First-principles data

Q: What does DFT (PBEsol) give for a Pb-on-Sr substitution (Pb_Sr) in SrPdF4 (#140) (1 out of 4)?
A: The substitution energy is 4.85 eV.

Q: What does v2-sregTM give for YMn2Ge2 (Fmmm)?
A: The density of states within about 0.4 eV of the Fermi level is 0.524 states/eV per atom, the spin polarisation near the Fermi level is -22.42 % and the largest spin moment on one atom is 2.166 μB.
When YMn2Ge2 (phase not stated) is measured, the ordered moment is 1.8 μB (for Mn, 80 K, approximate, common to the compound series, neutron diffraction).

Task: estimate the DFT-LDA result for Co3Al4 (#166) (remark: doubtful: it includes the strain energy of another functional's geometry).
Answer: formation energy -0.54 eV per atom

Q: What does r2SCAN meta-GGA give for SrCaMnSe3 (#63) (remark: not the ground state)?
A: The largest spin moment on one atom is 4.327 μB.

Q: What does r2SCAN meta-GGA give for a P-on-N substitution (P_N) (site 3 of 3) in Ti5NbC3N3 (#156) (1 out of 12)?
A: The density of states within about 0.4 eV of the Fermi level is 0.334 states/eV per atom.

Q: What does HSE06+D3(BJ) give for an As-on-Se substitution (As_Se) (site 1 of 7) in TaMo3Se7Te (#1) (1 out of 14)?
A: The density of states within about 0.4 eV of the Fermi level is 0.324 states/eV per atom.

Q: What does PET-OMat-S (machine-learned potential) give for Ti2Rh4Ni2B (#139)?
A: The lowest optical phonon at the zone centre (negative if imaginary) is 71.69 cm⁻¹.

Q: What does SevenNet-0 (machine-learned potential) give for Ca2AlGeAs (#11)?
A: The formation energy is -0.80 eV per atom.

Q: What does HSE06 hybrid DFT give for a Cd-on-Mg substitution (Cd_Mg) in MgMoRh2 (#123) (1 out of 8)?
A: The substitution energy is 0.66 eV.

Task: estimate the HSE06 hybrid DFT result for Sc2Co7NiAl2 (#6) (widely separated impurity pair) (remark: doubtful: it includes the strain energy of another functional's geometry).
Answer: interaction energy of the pair (negative for attraction) 0.017 eV

Task: estimate the HSE06 hybrid DFT result for the (10-10) facet of InSbSe2 (#166) (9.6 Å thin film).
Answer: theoretical smallest direct gap 0.477 eV

Q: What does DFT (PBEsol) give for a Cu-on-Ag substitution (Cu_Ag) in La6AgGa (#12) (1 out of 4)?
A: The density of states within about 0.4 eV of the Fermi level is 1.206 states/eV per atom.